{"compound": "AgHfNi4", "space_group": "#216", "method": "DFT (r2SCAN)", "bare plasma frequency ωpl [eV]": 3.77, "r.m.s. Fermi speed [×10⁵ m/s]": 3.38, "electrical resistivity times electron MFP [×10⁻¹⁶ Ω m²]": 12.0}
{"compound": "CdPdRh2O6", "space_group": "Cmmm", "method": "hybrid DFT (HSE06)", "largest absolute integrated magnetization in any Rh atomic sphere [Bohr magnetons]": 0.46, "largest absolute integrated magnetization in any Pd atomic sphere [Bohr magnetons]": 0.21, "largest absolute integrated magnetization in any O atomic sphere [Bohr magnetons]": 0.17}
{"compound": "I2PaSe2", "space_group": "#12", "method": "r2SCAN+rVV10", "Pa 6d electron count per atom (filled states)": 2.6, "Pa 5f electron count per atom (filled states)": 1.8, "Pa 5f-band center vs. VBM (occupied states) [eV]": -1.38, "Se 4p electron count per atom (filled states)": 4.1, "Se 4p-band center vs. VBM (occupied states) [eV]": -3.65, "I 5p electron count per atom (filled states)": 5.1}
{"compound": "In2Mg3Pd2", "space_group": "#166", "method": "DFT (r2SCAN)", "In quadrupolar coupling constant CQ (absolute value) [MHz]": 272, "highest NQR transition frequency for In [MHz]": 45.4}
{"compound": "GaLa2Pt3", "space_group": "#69", "method": "DFT (r2SCAN)", "imaginary dielectric function ε2 (interband only) at 3 eV": 14, "imaginary dielectric function ε2 (interband only) at 5 eV": 7.4}
{"compound": "BaSb2Sn2", "space_group": "#166", "method": "r2SCAN+rVV10", "CIELAB lightness L*": 80, "a*": -3, "b*": -2, "C*ab": 3}
{"compound": "Ho2Na3S6Tb", "space_group": "#12", "method": "hybrid DFT (HSE06)", "remark": "4f levels left out", "computed electronic band gap [eV]": 3.2}
{"compound": "AsLaSeY", "space_group": "#160", "method": "r2SCAN+rVV10", "DOS at the Fermi level [per eV per atom]": 0.36}
{"compound": "La3O6Tl", "space_group": "#36", "method": "r2SCAN shifted to the HSE06 gap", "long-wavelength refractive index": 2.08, "clamped-ion dielectric permittivity ε(∞)": 4.34, "index of refraction at 589 nm": 2.16, "long-wavelength birefringence": 0.126, "589 nm birefringence": 0.153, "νd": 18}
{"compound": "FrRuS2", "space_group": "#71", "method": "hybrid DFT (HSE06)", "computed electronic band gap [eV]": 1.0}
{"compound": "AlBa2CuZn6", "space_group": "#166", "method": "DFT (r2SCAN)", "enthalpy of formation [eV atom⁻¹]": -0.2}
{"compound": "WB2", "space_group": "Pmmn", "method": "DFT (r2SCAN)", "DOS(EF) (with SOC) [per eV per atom]": 0.13, "cohesion energy calculated with SO coupling [eV atom⁻¹]": 7.01}